- Pt₃In₂ intermetallic (#194), Bi at the Pt position (Bi_{Pt}), sublattice concentration 1/24: optB88-vdW (remark: doubtful: it includes the strain energy of another functional's geometry) substitution energy 2.03 eV